First-principles data

Compound & Symmetry & Functional & Reflectance (450 nm) [%] & Reflectance (550 nm) [%] & Reflectance (633 nm) [%] & Reflectance (650 nm) [%] \\
\hline
Hf5GaSn3 & P63/mcm & r2SCAN meta-GGA & 46 & 50 & 49 & 50 \\
Na2Ca2Ta3O10 & I4/mmm & r2SCAN meta-GGA & 8 & 7 & 4 & 4 \\
Y2Rh2Cu & C2/c & r2SCAN meta-GGA & 51 & 53 & 53 & 53 \\
Gd3AlC & Pm-3m & r2SCAN meta-GGA & 43 & 48 & 47 & 47 \\
Y5ScAl4 & P4/mmm & r2SCAN meta-GGA & 57 & 57 & 59 & 60 \\
Al$_2$BaSi$_2$ & #139 & r2SCAN meta-GGA & 51 & 47 & 43 & 42 \\
Hf$_3$CP$_2$ & #164 & r2SCAN meta-GGA & 37 & 34 & 36 & 37 \\
CuPt$_4$Y$_2$Si$_3$ & #115 & r2SCAN meta-GGA & 39 & 48 & 51 & 51 \\
Ba2CuZn & Amm2 & r2SCAN meta-GGA & 47 & 60 & 67 & 68 \\
AuPd$_2$Mg$_3$La$_3$ & #189 & r2SCAN meta-GGA & 47 & 60 & 65 & 66 \\
Sc5NbZn4 & P4/mmm & r2SCAN meta-GGA & 48 & 47 & 48 & 49 \\
Ga$_5$Ti$_2$Zr & #139 & r2SCAN meta-GGA & 54 & 53 & 54 & 54 \\
ZnCu$_2$Sr & #59 & r2SCAN meta-GGA & 60 & 70 & 74 & 74 \\
AlAuMgCa & #38 & r2SCAN meta-GGA & 59 & 55 & 54 & 54 \\
yttrium monotelluride (YTe) & #194 & r2SCAN+rVV10 & 17 & 40 & 59 & 61 \\
Ni8Si2Sb & C2/m & r2SCAN meta-GGA & 47 & 52 & 54 & 54 \\
La$_5$Si$_3$P & #193 & r2SCAN meta-GGA & 44 & 46 & 43 & 43 \\
Sc2SeS & R-3m & r2SCAN meta-GGA & 15 & 55 & 62 & 64 \\
IrNiLaGe$_2$ & #129 & r2SCAN meta-GGA & 47 & 48 & 49 & 48 \\
In$_2$Zr$_4$N & #141 & r2SCAN meta-GGA & 49 & 54 & 53 & 52 \\
Ni2Cu3 & R-3m & r2SCAN meta-GGA & 58 & 63 & 67 & 67 \\
GaPdBaGe$_2$ & #119 & r2SCAN meta-GGA & 52 & 53 & 59 & 60 \\
HfTi2NbC4 & P2/m & r2SCAN meta-GGA & 45 & 44 & 42 & 41 \\
Rh$_2$NiSe$_4$ & #12 & r2SCAN meta-GGA & 46 & 49 & 51 & 51 \\
Sn$_2$Ga$_2$Ba & #139 & r2SCAN meta-GGA & 66 & 61 & 54 & 54 \\
CaRh3ZnSi & P-6m2 & r2SCAN meta-GGA & 51 & 64 & 63 & 63 \\
BaIn3Ga & Cmcm & r2SCAN meta-GGA & 66 & 60 & 57 & 58 \\
NbSc$_5$ & #65 & r2SCAN meta-GGA & 48 & 53 & 55 & 56 \\
Ag3BO3 & R32 & r2SCAN meta-GGA & 17 & 18 & 21 & 21 \\
Sc2MgSn3 & C2/c & r2SCAN meta-GGA & 61 & 60 & 59 & 59 \\
RhRuVGe & #119 & r2SCAN meta-GGA & 62 & 59 & 56 & 56 \\
GaMoRh$_2$ & #123 & r2SCAN meta-GGA & 56 & 62 & 61 & 61 \\